Relaxed structures from a DFT study of Cp adsorbed on Ni/Si-terminated NiSi(111) precovered with 10.4 O per nm²

They can include metastable forms and reference structures, such as a clean host or a free molecule. Learned potentials proposed many of the starting structures, and made any amorphous part.

A slab (C5H5Ni42O12Si48), relaxed in rev-vdW-DF2 with the first 51 atoms held:
112
Lattice="12.2077 0 0 -3.6401 9.4845 0 0 0 25" pbc="T T F"
Si 10.925 0.632 6
Si 5.643 3.794 6
Si 0.36 6.955 6
Ni 10.224 2.833 6.214
Ni 4.942 5.995 6.214
Ni -0.341 9.156 6.214
Si 5.426 0.475 6.349
Si 0.144 3.637 6.349
Si 7.069 6.798 6.349
Si 1.746 1.488 6.425
Si 8.671 4.65 6.425
Si 3.389 7.811 6.425
Ni 3.874 2.291 6.56
Ni -1.409 5.453 6.56
Ni 5.516 8.614 6.56
Si 8.455 1.331 6.774
Si 3.172 4.492 6.774
Si -2.11 7.654 6.774
Ni 6.365 2.25 7.511
Ni 1.083 5.412 7.511
Ni 8.008 8.573 7.511
Ni -0.119 1.743 7.78
Ni 6.806 4.905 7.78
Ni 1.523 8.066 7.78
Si 9.998 2.662 8.517
Si 4.716 5.824 8.517
Si -0.567 8.985 8.517
Ni 2.372 1.702 8.731
Ni 9.297 4.863 8.731
Ni 4.015 8.025 8.731
Si 6.102 0.357 8.942
Si 4.499 2.505 8.866
Si 0.82 3.518 8.942
Si -0.783 5.667 8.866
Si 7.745 6.68 8.942
Si 6.142 8.828 8.866
Ni 8.229 1.16 9.077
Ni 2.947 4.321 9.077
Ni -2.336 7.483 9.077
Si 0.603 0.2 9.291
Si 7.528 3.361 9.291
Si 2.246 6.522 9.291
Ni 10.721 1.119 10.028
Ni 5.438 4.28 10.028
Ni 0.156 7.441 10.028
Ni 4.236 0.612 10.296
Ni -1.046 3.773 10.296
Ni 5.879 6.934 10.296
Si 2.147 1.531 11.033
Si 9.072 4.692 11.033
Si 3.789 7.854 11.033
Ni 6.712 0.539 11.231
Ni 1.456 3.727 11.245
Ni 8.326 6.875 11.199
Si 5.222 2.35 11.335
Si 8.849 1.356 11.364
Si -0.066 5.496 11.448
Si 3.595 4.589 11.463
Si 6.849 8.682 11.467
Ni -3.232 9.45 11.486
Ni 7.334 3.156 11.553
Si -1.791 7.613 11.574
Si -0.308 2.151 11.748
Ni 2.084 6.328 11.711
Si 6.68 5.473 11.856
Si 1.343 8.617 11.876
Ni -0.809 9.43 12.464
Ni 3.412 2.548 12.577
Ni 9.795 3.073 12.59
Ni 4.571 6.434 12.572
Ni -2.018 5.639 12.804
Ni 4.981 9.031 12.768
Ni 5.361 4.087 12.961
Ni -0.002 7.116 12.959
Ni 5.655 1.703 13.516
Si 1.119 3.496 13.459
Ni 7.411 9.1 13.653
Si 7.567 2.869 13.789
Ni -0.53 1.924 13.963
Si 2.784 6.549 13.963
Ni 0.933 9.108 14.018
Si 9.456 1.291 14.098
Si -0.996 4.236 14.2
Si 5.631 7.598 14.323
Si 6.959 0.047 14.4
O 2.305 2.828 14.377
O 7.087 6.745 14.381
O 0.442 0.321 14.537
Si -1.641 9.196 14.608
O 2.478 8.005 14.753
Si 3.727 1.957 14.877
O 7.824 4.032 14.921
Si 4.628 4.548 15.1
O 3.224 5.483 15.175
Si -2.183 6.225 15.162
Si 7.34 5.497 15.438
O -1.702 7.767 15.45
O 2.957 0.679 15.625
O -1.132 5.012 15.686
O 4.303 3.119 15.907
C 7.971 0.03 16.028
C 9.066 1.109 16.04
O 5.833 5.255 16.058
C 5.134 8.186 16.123
O 8.689 6.03 16.183
H 8.763 2.092 16.428
H 4.582 7.387 16.635
C 10.215 0.459 16.733
C 6.414 8.607 16.791
H 7.297 0.125 16.9
H 11.093 1.006 17.081
H 7.148 7.911 17.199

A slab (C5H5Ni42O12Si48), relaxed in rev-vdW-DF2 with the first 51 atoms held:
112
Lattice="12.2077 0 0 -3.6401 9.4845 0 0 0 25" pbc="T T F"
Si 10.925 0.632 6
Si 5.643 3.794 6
Si 0.36 6.955 6
Ni 10.224 2.833 6.214
Ni 4.942 5.995 6.214
Ni -0.341 9.156 6.214
Si 5.426 0.475 6.349
Si 0.144 3.637 6.349
Si 7.069 6.798 6.349
Si 1.746 1.488 6.425
Si 8.671 4.65 6.425
Si 3.389 7.811 6.425
Ni 3.874 2.291 6.56
Ni -1.409 5.453 6.56
Ni 5.516 8.614 6.56
Si 8.455 1.331 6.774
Si 3.172 4.492 6.774
Si -2.11 7.654 6.774
Ni 6.365 2.25 7.511
Ni 1.083 5.412 7.511
Ni 8.008 8.573 7.511
Ni -0.119 1.743 7.78
Ni 6.806 4.905 7.78
Ni 1.523 8.066 7.78
Si 9.998 2.662 8.517
Si 4.716 5.824 8.517
Si -0.567 8.985 8.517
Ni 2.372 1.702 8.731
Ni 9.297 4.863 8.731
Ni 4.015 8.025 8.731
Si 6.102 0.357 8.942
Si 4.499 2.505 8.866
Si 0.82 3.518 8.942
Si -0.783 5.667 8.866
Si 7.745 6.68 8.942
Si 6.142 8.828 8.866
Ni 8.229 1.16 9.077
Ni 2.947 4.321 9.077
Ni -2.336 7.483 9.077
Si 0.603 0.2 9.291
Si 7.528 3.361 9.291
Si 2.246 6.522 9.291
Ni 10.721 1.119 10.028
Ni 5.438 4.28 10.028
Ni 0.156 7.441 10.028
Ni 4.236 0.612 10.296
Ni -1.046 3.773 10.296
Ni 5.879 6.934 10.296
Si 2.147 1.531 11.033
Si 9.072 4.692 11.033
Si 3.789 7.854 11.033
Ni 6.789 0.574 11.231
Ni 1.443 3.708 11.173
Si 5.219 2.34 11.304
Si -0.041 5.475 11.347
Ni 8.336 6.862 11.318
Si 3.53 4.602 11.436
Ni 0.365 0.015 11.522
Si -1.771 7.781 11.463
Si 8.919 1.319 11.595
Ni 7.395 3.13 11.586
Si 6.795 8.693 11.567
Si -0.363 2.21 11.722
Si 6.605 5.434 11.737
Ni 2.045 6.355 11.661
Si 1.457 8.722 11.969
Ni 4.615 6.292 12.426
Ni 2.909 0.062 12.556
Ni 9.86 3.148 12.613
Ni 3.267 2.662 12.665
Ni -1.93 5.73 12.722
Ni -0.009 7.197 12.73
Ni 5.396 3.962 12.898
Ni 4.945 8.862 12.965
Ni 5.431 1.372 13.36
Si 1.238 2.992 13.44
Si 8.377 6.547 13.689
Ni -0.592 1.605 13.791
Si 7.478 3.707 13.807
Ni 7.615 8.61 13.759
Si 1.554 5.953 14.039
Ni 1.184 8.76 14.21
O 0.633 4.379 14.32
Si -1.223 4.249 14.502
O 7.845 5.183 14.478
Si 3.291 9.446 14.457
Si 2.011 0.08 14.683
O 0.353 0.272 14.706
Si 4.477 4.974 14.693
Si 3.898 2.227 14.761
O 2.944 5.588 14.785
Si 5.805 7.715 14.786
Si 9.542 1.85 14.921
O 8.065 2.653 14.914
Si -0.871 6.884 14.858
O 0.821 6.946 15.232
O 5.394 6.186 15.35
O 10.697 2.944 15.539
O 2.835 1.248 15.595
O -1.34 5.496 15.611
O -1.513 8.177 15.602
O 4.312 3.58 15.653
C 7.503 0.433 16.281
C 9.036 0.638 16.308
C 5.9 8.683 16.474
H 6.917 1.319 16.559
H 6.923 8.594 16.87
C 3.656 8.715 17.14
H 9.302 1.215 17.221
C 4.815 8.041 17.292
H 2.684 8.411 17.53
H 4.944 7.101 17.826

A slab (Ni42O12Si48), relaxed in rev-vdW-DF2 with the first 51 atoms held:
102
Lattice="12.2077 0 0 -3.6401 9.4845 0 0 0 25" pbc="T T F"
Si 10.925 0.632 6
Si 5.643 3.794 6
Si 0.36 6.955 6
Ni 10.224 2.833 6.214
Ni 4.942 5.995 6.214
Ni -0.341 9.156 6.214
Si 5.426 0.475 6.349
Si 0.144 3.637 6.349
Si 7.069 6.798 6.349
Si 1.746 1.488 6.425
Si 8.671 4.65 6.425
Si 3.389 7.811 6.425
Ni 3.874 2.291 6.56
Ni -1.409 5.453 6.56
Ni 5.516 8.614 6.56
Si 8.455 1.331 6.774
Si 3.172 4.492 6.774
Si -2.11 7.654 6.774
Ni 6.365 2.25 7.511
Ni 1.083 5.412 7.511
Ni 8.008 8.573 7.511
Ni -0.119 1.743 7.78
Ni 6.806 4.905 7.78
Ni 1.523 8.066 7.78
Si 9.998 2.662 8.517
Si 4.716 5.824 8.517
Si -0.567 8.985 8.517
Ni 2.372 1.702 8.731
Ni 9.297 4.863 8.731
Ni 4.015 8.025 8.731
Si 6.102 0.357 8.942
Si 4.499 2.505 8.866
Si 0.82 3.518 8.942
Si -0.783 5.667 8.866
Si 7.745 6.68 8.942
Si 6.142 8.828 8.866
Ni 8.229 1.16 9.077
Ni 2.947 4.321 9.077
Ni -2.336 7.483 9.077
Si 0.603 0.2 9.291
Si 7.528 3.361 9.291
Si 2.246 6.522 9.291
Ni 10.721 1.119 10.028
Ni 5.438 4.28 10.028
Ni 0.156 7.441 10.028
Ni 4.236 0.612 10.296
Ni -1.046 3.773 10.296
Ni 5.879 6.934 10.296
Si 2.147 1.531 11.033
Si 9.072 4.692 11.033
Si 3.789 7.854 11.033
Ni 6.706 0.537 11.311
Ni 1.417 3.737 11.268
Si 6.909 8.741 11.33
Si 8.856 1.34 11.389
Si 5.184 2.354 11.377
Si 3.587 4.526 11.45
Si -0.117 5.581 11.442
Ni 8.289 6.878 11.426
Ni 2.074 6.331 11.55
Ni -3.173 9.469 11.513
Ni 7.335 3.128 11.604
Si -1.731 7.604 11.625
Si -0.315 2.185 11.804
Si 6.63 5.325 11.807
Si 1.304 8.519 11.798
Ni 4.5 6.308 12.49
Ni -0.732 9.401 12.494
Ni 3.332 2.591 12.621
Ni 9.795 3.081 12.562
Ni 5.07 8.876 12.719
Ni -1.971 5.663 12.821
Ni 5.397 3.958 13.191
Si 6.432 7.134 13.389
Ni 5.359 1.465 13.539
Si 1.137 3.605 13.549
Ni 7.455 9.148 13.526
Ni 0.684 5.818 13.574
Si 9.341 1.247 13.93
Si 7.328 2.799 13.941
Ni 0.959 8.447 13.937
Si 3.235 9.381 13.911
Ni -0.63 2.013 14.035
Si 2.874 6.362 14.165
Si -1.05 4.25 14.279
O 2.291 2.849 14.444
O 0.371 0.338 14.518
Si -1.725 9.184 14.568
O 2.765 7.978 14.791
O 6.862 6.617 14.859
Si 3.631 1.922 14.979
O 7.877 3.936 15.016
Si -2.235 6.183 15.249
Si 4.758 4.38 15.433
O 3.543 5.511 15.43
O -1.78 7.744 15.389
O 2.859 0.615 15.614
Si 7.352 5.322 15.734
O -1.135 5.022 15.772
O 4.222 2.959 16.114
O 8.729 5.932 16.346
O 5.965 4.889 16.48
